Computed values

tetragonal SrTiO3 in I4/mcm, vacant Sr site complexed with interstitial H, charge 0, spin 1/2, about C1 symmetry, nucleus: O with 2 Ti at 2.06 to 2.09 Å and 2 Sr at 2.69 to 2.78 Å, with the most spin by DFT-HSE06 (remark: this charge is never the stable one; some of the distortion may be the host's own) → Fermi contact hyperfine coupling a_iso of ¹⁷O -44.0 MHz, uniaxial hyperfine constant b of the oxygen-17 nucleus (A∥ = a + 2b) -118 MHz, ¹⁷O quadrupole coupling constant -13.8 MHz, quadrupolar asymmetry parameter ηQ 0.26, integrated spin magnetization in the atom's Voronoi volume 0.802 electrons, s-orbital spin population in the atom's PAW sphere 0.011 electrons
monoclinic Hf0.5Zr0.5O2, space group P21/c, doped with lanthanum (6.25% of cation sites) and containing 1.56% compensating oxygen vacancies, film constrained in plane to the (001) net of the polar phase, biaxially strained by -1%, own lowest-energy orientation, alloy modeled by one Hf15Zr15La2O63 SQS by r²SCAN+rVV10 → effective coordination of La atoms 6.0, average first-shell bond length of La 2.354 Å, effective coordination of Hf atoms 6.6, average first-shell bond length of Hf 2.119 Å, effective coordination of Zr atoms 6.6, average first-shell bond length of Zr 2.131 Å
gas-phase dissociative ionization e⁻ + TeMe(NHMe) → Te(NHMe)⁺ + CH3 + 2 e⁻ by ωB97M-V//ωB97X-D3(BJ) (remark: not checked against measurements; a ground state's spin is unsure; spin-contaminated) → 0 K thermochemical threshold energy 9.90 eV
bare Ru(0001) slab, reaction Hf(NMe2)4 → C8H23HfN4* + H* (by C-H scission; Hf(NMe2)4 = tetrakis(dimethylamido)hafnium), 1.01 nm² periodic slab model by r²SCAN+rVV10 (remark: this method missed its lab check on barriers; crowded by its periodic images) → barrier height measured from the adsorbed state 0.43 eV, energy of the transition state with respect to the separated reactants -3.57 eV
an O vacancy with added H near the interface of amorphous HfO2 on amorphous In2O3, 0.6 Å into the amorphous In2O3 from interface 1 by DFT-r2SCAN (remark: one site in one model; the passivant doesn't stay bonded at the defect; this method missed its lab check) → O-H bond length, charge state +3 0.983 Å, harmonic O–H stretching wavenumber in charge state +3 3428 cm-1, anharmonic oxygen-hydrogen stretching wavenumber, charge +3 3191 cm-1, O-D stretch frequency in the harmonic approximation, charge state +3 2495 cm-1, anharmonic stretch wavenumber of the O-D bond, charge +3 2370 cm-1
MoO(NH)(OH)Cl adsorbed on Mo/N-terminated β-Mo2N(001) by RPBE//rev-vdW-DF2 (remark: the same calculation in rev-vdW-DF2 missed its lab check) → formation energy (reference states: Mo(s), HCl(g), NH3(g), H2O(g), H2(g)) -3.10 eV
β-Si3N4, interstitial Be (Be_i) diffusion, path: the lowest for long-range travel along one line, charge +2 by DFT-r2SCAN (remark: a rival form or path lies close; not checked against measurements) → activation energy for migration under hydrostatic strain, volume change -1.5% 0.236 eV, activation energy for migration under hydrostatic strain, volume change +1.5% 0.412 eV, Em at -2% biaxial (001) in-plane strain 0.224 eV, Em at +2% biaxial (001) in-plane strain 0.434 eV, migration energy at -1% strain under uniaxial stress along [100], most favorable orientation 0.294 eV, migration energy at +1% strain under uniaxial stress along [100], most favorable orientation 0.344 eV
In-Ga-O in the amorphous phase (In:Ga at. ratio 1:2), Ga atom (bonded to 4 O; to 5 O without the defect; 2.19 Å from the defect) at an O vacancy (charge 0; the missing O was bonded to 2 In and 2 Ga; nearest metals Ga at 1.8 Å, In at 1.8 Å, Ga at 2.2 Å, In at 2.8 Å and Ga at 3.5 Å) by DFT-r2SCAN (remark: such values missed their lab check; a learned potential made the glass; includes a lasting rearrangement of the glass; the sign means little, as η is near 1) → C_Q(⁷¹Ga) 14.2 MHz, ηQ 0.93
cubic C in Fd-3m, glide on (110) with slip vector 1/2[1-10] by LDA on r²SCAN geometries (remark: not checked against measurements) → unstable stacking-fault energy, relaxed only along the normal 14139 mJ/m²
low-density amorphous InGaZnO4 (5.24 g/cm³), Zn atom (bonded to 5 O at 1.92 to 2.26 Å), defect-free quenched configuration #2 by HSE06 on r²SCAN geometries (remark: such values missed their lab check; a learned potential made the glass) → C_Q(⁶⁷Zn) -14.0 MHz
polar orthorhombic (Pca21) Hf0.5Zr0.5O2 with Er on 6.25% of the cation sites and compensating vacancies on 1.56% of the O sites, (001) film at -2% biaxial strain, one quasi-random Hf15Zr15Er2O63 cell by DFT (LDA) (remark: not checked against measurements) → mean static relative permittivity at constant strain 21.8, low-frequency dielectric constant along the growth direction at constant strain 24.1, orientationally averaged ε∞ 5.26, static dielectric tensor component ε11 at fixed strain, with 1 along the long axis a 18.7, εb at fixed strain (static) 22.5, static k value along the polar c axis at fixed strain 24.1
thermal ALD of Al3Ti on Al-terminated Al3Ti(110) from Ti(N(CH3)2)3Cp, then Al(C2H5)3, doses: 10 Pa for 2 s then 100 Pa for 10 s, with 5 s purges by a mean-field microkinetic model on r²SCAN+rVV10//rev-vdW-DF2 (worse than guessing on published processes) (remark: this model missed its lab check; the model has no sink for the precursor's carbon, so any that stays limits growth; saturation is unsure, as dense layers rebuild the surface; no growth of Al3Ti, with solid TiC favoured; that may be false, as this functional puts deposition too far uphill) → net areal density of Al atoms added per cycle at 400 °C 0.00 atoms/nm², net areal density of Ti atoms added per cycle at 400 °C 0.00 atoms/nm²
Si(100)-(2×1) with H-Si-Si-H dimers versus OH-terminated amorphous SiO2 (4.1 groups/nm²), initial uptake of tricarbonyl(trimethylenemethane)ruthenium with no inhibitor, p_precursor = 10 Pa by transition-state theory on ωB97M-V//r²SCAN+rVV10 (no better than guessing on published processes) (remark: r2SCAN+rVV10 missed its lab check on sticking probabilities; first steps on ideal surfaces, not a film's selectivity; one patch of a glass that a learned potential made; the reference surface relaxed to a lower form; the slab has a lower form; this approach missed its lab check on selectivity; uptake on H-terminated Si is rough) → log10 uptake rate ratio (H-terminated Si/SiO2) at 150 °C -10.5, log10 uptake rate ratio (H-terminated Si/SiO2) at 250 °C -7.1
CNH2* dissociation into NH2* and C* on the Al-terminated Al3Ta(110) surface by harmonic transition-state theory on r²SCAN+rVV10//rev-vdW-DF2 (remark: the same calculation in rev-vdW-DF2 missed its lab check on barriers) → log10(k1/s⁻¹), forward step, T = 200 °C 4.8, log10(k1/s⁻¹), forward step, T = 300 °C 6.3, log10(k1/s⁻¹), forward step, T = 400 °C 7.3
transition state in the aqueous cleavage of the Si-O bond of Si(CH3)3-OSiH3 (a cluster model of a low-k organosilicate) by water (helped by NH3), 3 further explicit waters, etchant at 1 mol/L, direct path with no adduct; at this point: Si-O forms, Si-O breaks and H transfer by B3LYP-D4/C-PCM → distance between the central Si and the leaving O 1.888 Å, absolute value of the imaginary frequency 888 cm-1, Si···O distance for the bond being formed 2.024 Å, angle of the bond being formed to the leaving-group bond 176 deg
w-CoO(0001) with a bridging OH density of 5.7 × 10¹⁴ cm⁻² (Co native oxide model), reaction HfCp(OMe)3 → Hf(C5H5)(OMe)2* + OMe* (HfCp(OMe)3 = (cyclopentadienyl)trimethoxohafnium), lateral cell area 1.40 nm², under 10 Pa of gas by transition-state theory on HSE06-D3(BJ)//r²SCAN+rVV10 (remark: r2SCAN+rVV10 missed its lab check on sticking probabilities; includes a rearrangement of the surface; other bonds change too; the saddle may be that of another motion; with estimated vibrations) → common logarithm of the forward reaction rate coefficient (per second, from the adsorbed state) at 250 °C 9.9
interstitial H in amorphous In-Ga-Zn oxide (In:Ga:Zn = 1:2:1), 171-atom sample no. 4, Fermi level at the conduction band minimum, against ½H2 by HISS (remark: a learned potential made the glass; not checked against measurements; includes a lasting rearrangement of the glass) → formation energy of a hydroxyl with two nearby trapped electrons at the most stable site in charge state -1 0.47 eV
gas-phase reaction Ni(EtCp)2 + H2O → Ni(EtCp)(OH) + EtCpH by PBE0-D3(BJ) (remark: not checked against measurements; the saddle lies below the separated products; the barrier from the reactants' complex may be much higher) → one-step enthalpic barrier at 298 K, measured from the isolated reactants 84.7 kJ/mol, S(TS) − ΣS(separated reactants) at 298 K and 1 bar, one step -153 J/(mol K)
neutral Ar atom interacting with a neutral Se atom in vacuum, lowest electronic state found, relative to the separated-atom limit by scalar-relativistic PBE0 (remark: not checked against measurements) → pair potential V(r) at r = 0.2 Å 11284.3 eV, pair potential V(r) at r = 0.25 Å 6903.8 eV, pair potential V(r) at r = 0.3 Å 4478.7 eV, pair potential V(r) at r = 0.35 Å 3071.0 eV, pair potential V(r) at r = 0.4 Å 2208.2 eV, pair potential V(r) at r = 0.45 Å 1625.1 eV
gas-phase dissociative ionization e⁻ + B(NMe2)2 → B(NMe2) + NMe2⁺ + 2 e⁻ by CCSD(T)//ωB97X-D3(BJ) (remark: not checked against measurements; a ground state's spin is unsure; the ion is taken intact, though it has a lower isomer) → 0 K thermochemical threshold energy 12.16 eV
Ge in Fd-3m, Zr on Ge's site at the intrinsic stacking fault on (111), charge 0 by PBEsol on rescaled r²SCAN geometries (VASP) (remark: not checked against measurements; a lower structure may be missing) → ΔE_seg (site adjacent to the fault plane, nearest position, negative = segregation favored) -0.469 eV, segregation energy at the lowest-energy site near the fault (negative = bound) -0.479 eV
Rh(C2H4)2–acac bond cleavage in Rh(C2H4)2(acac)*, leaving Rh(C2H4)2* and acac*, on Rh(111), acac: acetylacetonate by harmonic transition-state theory on RPBE//rev-vdW-DF2 (remark: it probably has a faster way to split; the reactant is unbound in this method, so this means little) → log10(k1/s⁻¹), forward step, T = 200 °C 9.8, log10(k1/s⁻¹), forward step, T = 300 °C 10.5, log10(k1/s⁻¹), forward step, T = 400 °C 11.0
cubic HfC in Fm-3m, H at a vacancy trap on the Hf sublattice by r²SCAN+rVV10 on rescaled r²SCAN geometries (remark: not checked against measurements; the lone vacancy reconstructs, with host C displaced off the lattice sites) → log10 of the vacancy-to-host-atom ratio at which half of the hydrogen is trapped at 100 °C -29.7, log10 of the vacancy-to-host-atom ratio at which half of the hydrogen is trapped at 400 °C -16.4, log10 of the vacancy-to-host-atom ratio at which half of the hydrogen is trapped at 800 °C -10.3
the gas-phase dissociative ionization e⁻ + AlBr3(NHMe2) → AlBr2(NHMe2) + Br⁺ + 2 e⁻ by B2GP-PLYP-D3(BJ)//ωB97X-D3(BJ) (remark: not checked against measurements) → 0 K thermochemical threshold energy 16.28 eV
MoP in P-6m2, free-standing 0.8 nm thick (0001) film, 5 atomic layers, both faces Mo-terminated, with 5.5 N atoms/nm² adsorbed in an ordered layer on the top face, 300 K, current along [11-20] by RPBE on rescaled r²SCAN geometries (remark: not checked against measurements) → width-normalized ballistic conductance at ΔEF = -0.2 eV 5.43 G₀/nm, width-normalized ballistic conductance at ΔEF = -0.1 eV 4.72 G₀/nm, width-normalized ballistic conductance at ΔEF = +0.1 eV 3.99 G₀/nm, width-normalized ballistic conductance at ΔEF = +0.2 eV 4.17 G₀/nm
Ir(111), with a quarter layer of O in fcc hollows (2×2), C atom (in C4H10AlO; bonded to 3 H and Al) of reacted AlMe2(OiPr) (split into C4H10AlO (on Ir and O) and CH3 (on O)), coverage 0.98 per nm² by RPBE ΔSCF on r²SCAN+rVV10 geometries (remark: its lab check passed, but had no case like this; other products may be lower) → EB(C 1s) (EF = 0, calibrated to one experimental line) 283.13 eV
β-Ga2O3, F substitutional on O complexed with a Li substitutional on Ga, most stable configuration of each charge state by DFT-HSE06 (remark: the supercell may bias an open shell's anisotropy; not checked against measurements) → formation energy change ΔE_form of the defect in charge state 0 for a -1.5% hydrostatic change in cell volume 23 meV, formation energy change ΔE_form of the defect in charge state 0 for a +1.5% hydrostatic change in cell volume -32 meV, formation energy at -2% (001) biaxial strain relative to the unstrained crystal, q = 0 62 meV, formation energy at +2% (001) biaxial strain relative to the unstrained crystal, q = 0 -150 meV, strain-induced shift in formation energy for charge state q = 0, uniaxial stress along [100], ε = -1% 29 meV, strain-induced shift in formation energy for charge state q = 0, uniaxial stress along [100], ε = +1% -34 meV
interstitial H in amorphous In-Ga-Zn oxide (In:Ga:Zn = 1:3:6), 154-atom sample no. 7, Fermi level at the conduction band minimum, against ½H2 by HISS (remark: a learned potential made the glass; the activation energy is too high, to judge by measurements) → sum of the lowest formation energy and the long-range migration barrier, charge +1 1.13 eV
diamond cubic Si in Fd-3m, interstitial Zr, net spin 3 μB at charge +1 and 2 μB at charge 0 by DD-r²SCAN (remark: the spin is unsure; such barriers missed their lab check, and real ones can be far lower) → Marcus barrier for conduction-band electron capture by the +1 charge state 0.30 eV, classical h⁺ capture barrier (CCD curve crossing, q_initial = 0) 2.30 eV
O at the coincidence interface of Ir(111) with β-Si3N4(0001), one solute atom per 1.60 nm², matched at 25:3 surface cells, rotated by 30°, Si3N4 strained by 3.2% and 3.2% by DFT-PBEsol (remark: the same calculation in r2SCAN missed its lab check; an idealized interface, with no sites tried inside the Si3N4) → Rice-Wang embrittlement energy per solute atom, signed negative for embrittlers and positive for cohesion enhancers, solute ending up on the Ir fracture surface -0.20 eV
a-InGaZnO (In:Ga:Zn = 4:2:3), Zn atom (bonded to 4 O; 3.87 Å from the defect) at interstitial H (charge -1; as H on metal; nearest metals Zn at 1.7 Å, In at 2.0 Å, Ga at 2.5 Å, Zn at 3.0 Å and In at 3.1 Å) by DFT-r2SCAN (remark: such values missed their lab check; a learned potential made the glass; usually not the lowest form at this charge; includes a lasting rearrangement of the glass) → C_Q(⁶⁷Zn) 22.2 MHz, ηQ 0.59
alpha-GeTe, Li substitutional on Ge by HSE06 + a hydrogenic model with r²SCAN's band mass (remark: spin-orbit coupling matters here, and is left out; this method missed its lab check) → (0/1-) thermodynamic transition level above the valence band edge 0.00 eV, (0/1-) thermodynamic transition level below the conduction band edge 0.73 eV